Simulation summary

compound  symmetry  system  method  remark  result
a-Al2O3 with OH coverage of 7.2 nm⁻²  -  surface O atom (bonded to 2 Al, and to Al of the adsorbate; 2.2 Å below the adsorbate-free surface's top heavy atom) beside the adsorbed product of the step O-H* + AlMe3 → O-AlMe2* + CH4, adsorbed at a surface density of 0.90 × 10¹⁴ per cm²  HSE06 ΔSCF on r2SCAN+rVV10 geometries  its lab check passed, but had no case like this; one small patch, and a learned potential made the glass; the surface is metastable, as it has a lower form; the product may have lower forms  core-level O 1s binding energy (from the vacuum level of the adsorbate-free surface, calibrated to one measured line) 536.61 eV; core-level O 1s binding-energy shift (relative to the substrate's own line) 0.62 eV
fluorinated monoclinic HfO2(-111) surface (18.3 F/nm²)  -  surface Hf atom (bonded to 5 F and 3 O; 2.0 Å below the adsorbate-free surface's top heavy atom) beside intact adsorbed SiMe3(OMe), adsorbed at a surface density of 0.76 × 10¹⁴ per cm²  r2SCAN on r2SCAN+rVV10 geometries  the surface is metastable, as it has a lower form; a bond of the surface opens  Bader charge of Hf (ground state) 2.71 e; Bader charge of Hf (with the core hole, counting its charge) 2.90 e
amorphous As2Se3 network  -  reaction As-Se + HCl → As-Cl + H-Se of one molecule with one As-Se bond, at one 2.4 Å bond picked as typical, with the attacked As bonded to 3 Se, and the leaving Se to 1 Se and 1 As at an angle of 97° to the bond  PBE0-D3(BJ) on r2SCAN+rVV10 geometries  the same calculation in r2SCAN+rVV10 missed its lab check on reaction energies; a learned potential made the glass; includes a lasting rearrangement of the glass  reaction energy (from the free gas and the empty glass, negative if favourable) 0.15 eV
bilayer of GaSe-type Ga2SeTe (Se-Ga-Ga-Te from the bottom) in AbbA CaaC stacking  -  site letters run upward through the stack, cations lowercase and anions uppercase  optB86b-vdW  not checked against measurements  valence band maximum relative to the vacuum above -4.913 eV; conduction band minimum relative to the vacuum above -4.068 eV
thermal ALD of TiSi on Si-terminated TiSi(210) (axes b < c < a) from Ti(CH3)2Cp2, then Si2H6  -  doses: 10 Pa for 2 s then 100 Pa for 10 s, with 5 s purges  a mean-field microkinetic model on rev-vdW-DF2 (worse than guessing on published processes)  this model missed its lab check; growth from the precursor alone may be false; the model has no sink for the precursor's carbon, so any that stays limits growth; no growth of TiSi, with solid SiC favoured; that may be false, as this functional puts deposition too far uphill  net Si growth per cycle (100 °C) 0.00 atoms/nm²; net Ti growth per cycle (100 °C) 0.00 atoms/nm²; net Si growth per cycle (200 °C) 0.00 atoms/nm²; net Ti growth per cycle (200 °C) 0.00 atoms/nm²; net Si growth per cycle (400 °C) 0.00 atoms/nm²; net Ti growth per cycle (400 °C) 0.00 atoms/nm²
gaseous InMe(NMe2)  -  name: (dimethylamido)(methyl)indium  G0W0@ωB97X-D3(BJ)//ωB97X-D3(BJ)  not checked against measurements  binding energy of occupied level 1 (counted from the highest, with levels of like energy grouped) 7.4 eV; binding energy of occupied level 2 (counted from the highest, with levels of like energy grouped) 7.8 eV; binding energy of occupied level 3 (counted from the highest, with levels of like energy grouped) 9.7 eV; binding energy of occupied level 4 (counted from the highest, with levels of like energy grouped) 10.3 eV; binding energy of occupied level 5 (counted from the highest, with levels of like energy grouped) 12.1 eV; binding energy of occupied level 6 (counted from the highest, with levels of like energy grouped) 12.6 eV
thermal ALD of Pt on Pt(111) from PtF6, then B2H6  -  doses: 10 Pa for 2 s then 100 Pa for 10 s, with 5 s purges  a mean-field microkinetic model on r2SCAN+rVV10//rev-vdW-DF2 (worse than guessing on published processes)  this model missed its lab check; depends on steps whose barriers are unknown; saturation is unsure, as dense layers rebuild the surface  highest temperature of the ALD window (scanned from 50 to 400 °C) 400 °C
Ru2Al3  #139  substitutional Ca on the Al site (Ca_Al), lowest-energy inequivalent site  r²SCAN  not checked against measurements  solution energy (against bulk Ca and bulk Al) 3.12 eV
wurtzite Al0.67Sc0.33N(0001) thin-film capacitor with its top and bottom Mo(110) electrodes shorted together  -  8 cation planes thick, ordered alloy with zigzag chains of the rarer cation, bcc Mo strained to fit the film, abrupt single-domain model, with 1/3 H added for each outermost cation at its top interface, polarized toward the top interface, planes counted from the interface that the polarization points away from  r2SCAN+rVV10  not checked against measurements  mean cation Bader charge in cation plane 1 2.18 e; mean cation Bader charge in cation plane 2 2.23 e; mean cation Bader charge in cation plane 3 2.22 e; mean cation Bader charge in cation plane 4 2.22 e; mean cation Bader charge in cation plane 5 2.22 e; mean cation Bader charge in cation plane 6 2.22 e
aqueous conversion of [Zr(C6H5O7)(OH)2(H2O)2]⁻ (capped octahedral, singlet, ligand bound by 1 alcohol O and 2 carboxyl O, protonated at carboxyl O) to [Zr(C6H6O7)(OH)3]⁻ (octahedral, singlet, ligand bound by 1 alcohol OH and 2 carboxyl O, protonated at carboxyl O and coordinated alcohol O)  -  balanced by liquid water; ligand, in any protonation state: citrate  r2SCAN-D4/SMD//B3LYP-D4 with no outer waters  not checked against measurements  standard Gibbs energy change at 25 °C -0.9 kJ/mol
vacant In site close to the coherent, pseudomorphic In0.5Ga0.5As/InP(001) interface  -  0.8 Å into InP from interface no. 1, site having 2 As and 2 P atoms as bonding partners  TASK  one site in one model; one charge is only metastable; the defect moves or rebonds away from this site; the same calculation in HSE06 missed its lab check  transition level above valence band of In0.5Ga0.5As (+3/+2) -0.01 eV
one Zn atom on free-standing monolayer 1H-MoTe2 with O in place of one Te of the upper face  -  at the transition state for passing through  r2SCAN+rVV10  -  deformation energy of the sheet 1.67 eV
β-Si3N4(0001) with 6.0 NH2 and 6.0 NH per nm²  -  reaction N-H* + AlH3(NEtMe2) → N-AlH2(NEtMe2)* + H2 (first ligand exchange), 1.50 nm² cell  HSE06-D3(BJ)//r2SCAN+rVV10  -  calculated gap of the thin slab with its surface states (before the step) 4.14 eV; highest occupied level of the slab (before the step, relative to vacuum) -4.87 eV; lowest unoccupied level of the slab (before the step, relative to vacuum) -0.73 eV; calculated gap of the thin slab with its surface states (at the transition state) 3.80 eV; calculated gap of the thin slab with its surface states (after the step, with any gaseous product gone) 3.97 eV; highest occupied level of the slab (after the step, with any gaseous product gone, relative to vacuum) -4.52 eV
amorphous form of Ga2O3  -  O atom (bonded to 3 Ga; 2.50 Å from the defect) at interstitial H (charge -1; as H on metal; nearest metals Ga at 1.6 Å, Ga at 2.5 Å, Ga at 3.0 Å, Ga at 3.2 Å and Ga at 3.3 Å)  HSE06 on r2SCAN geometries  such values missed their lab check; a learned potential made the glass; usually not the lowest form at this charge; includes a lasting rearrangement of the glass  quadrupole coupling C_Q of ¹⁷O 6.55 MHz
AlN:In,La (8.33 and 8.33 cat%, respectively), layered hexagonal structure with the layers fixed flat  -  fully relaxed, single Al40In4La4N48 SQS  r2SCAN+rVV10  -  volume per cation site 22.10 Å³; c/a ratio 1.307
Ca/Nb co-substituted Pca2₁ HfO2 (Ca on 3.12% of cation sites, Nb on 6.25% of cation sites)  -  fully relaxed, one Hf29Nb2CaO64 SQS, uniform shift-across (SA) switching path through Pbcm, O passing through the cation planes  r2SCAN+rVV10  this method missed its lab check; real films switch at far lower fields  intrinsic coercive field from the path's steepest slope (forward) 17.6 MV/cm; intrinsic coercive field from the path's steepest slope (backward) 18.0 MV/cm